First-principles data

According to transition-state theory with Eckart tunneling on r2SCAN-D4//ωB97X-D3(BJ), the gas-phase reaction HN(CH3)2 + cyclo[CH2SiH2CH2SiH2] → CH3N(CH3)SiH2CH2SiH2CH3 (second reactant: a molecular model of a carbosilane ring of two Si; surface modeled: a low-k organosilicate) (remark: not checked against measurements) has a log10 of the rate constant in cm³ molecule⁻¹ s⁻¹ (100 °C, high-pressure limit) of -28.0, a log10 of the rate constant in cm³ molecule⁻¹ s⁻¹ (200 °C, high-pressure limit) of -25.2, a log10 of the rate constant in cm³ molecule⁻¹ s⁻¹ (300 °C, high-pressure limit) of -23.3 and a log10 of the rate constant in cm³ molecule⁻¹ s⁻¹ (400 °C, high-pressure limit) of -21.9.
According to rev-vdW-DF2, Ru(acac)3 adsorbed on Al-terminated RuAl(100) (acac: acetylacetonate) (remark: this method missed its lab check) has an adsorption energy (negative if bound) of -3.49 eV and a formation energy (against Ru(s), CH4(g), H2O(g) and H2(g)) of 13.58 eV.
At the r2SCAN-D4//ωB97X-D3(BJ) level, the gas-phase dissociative ionization e⁻ + SiMe2F → SiMe2 + F⁺ + 2 e⁻ (remark: not checked against measurements) shows a thermochemical threshold energy at 0 K of 23.30 eV.
According to PBEsol (partly with r2SCAN force constants) + T-matrix and Boltzmann transport, Na on C's site in C (Fd-3m) (charge +1, 2 unpaired electrons, no free-carrier scattering, 1e20 defects/cm³) (remark: the same calculation in r2SCAN missed its lab check on dopants that give free carriers; leaves out scattering by the defect's spin or reorientation; rough, as its spin state depends on the k-points; sensitive to a small gap between the defect's levels) has a lattice thermal conductivity at 300 K (free paths limited by boundaries to 20 nm) of 62.0 W/(m K), a lattice thermal conductivity at 300 K (free paths limited by boundaries to 100 nm) of 164 W/(m K) and a lattice thermal conductivity at 300 K (free paths limited by boundaries to 1000 nm) of 315 W/(m K).